Calculated properties

Ru4IrCo (space group P3m1) / BEEF-vdW / density of states N(E) averaged over approximately EF ± 0.2 eV: 0.988 states/eV per atom / spin polarization ratio near the Fermi energy: -1.90 % / largest on-site spin moment: 1.492 μB
MnPtCu2 (space group P4/mmm), pressure: 5 GPa / DFT (LDA) / density of states N(E) averaged over approximately EF ± 0.2 eV: 0.479 states/eV per atom / average Fermi velocity: 4.141 10⁵ m/s / spin polarization ratio near the Fermi energy: -33.23 % / largest on-site spin moment: 3.651 μB / MAE per atom (> 0 for easy axis): -0.280 meV per atom / E_MCA/V (easy axis positive): -3.688 MJ/m³
Ni2CuIn5 (space group Imm2), pressure: 8 GPa / DFT-PBEsol / density of states N(E) averaged over approximately EF ± 0.2 eV: 0.402 states/eV per atom
MoVSSe3 (space group P3m1) / r²SCAN+rVV10 / density of states N(E) averaged over approximately EF ± 0.2 eV: 0.550 states/eV per atom
niobium diboride (space group P6/mmm), lattice parameters set to WB2 values / DFT (LDA) / density of states N(E) averaged over approximately EF ± 0.2 eV: 0.339 states/eV per atom / average Fermi velocity: 8.606 10⁵ m/s
Ni3In2Sn3 (space group R-3m) / DFT-PBEsol / density of states N(E) averaged over approximately EF ± 0.2 eV: 0.526 states/eV per atom
V5Ru4Ir (space group P4/mmm) / BLYP / density of states N(E) averaged over approximately EF ± 0.2 eV: 1.430 states/eV per atom
HfCo5 (space group Cmmm) / DFT (r2SCAN) / density of states N(E) averaged over approximately EF ± 0.2 eV: 0.630 states/eV per atom / spin polarization ratio near the Fermi energy: -56.79 % / largest on-site spin moment: 1.780 μB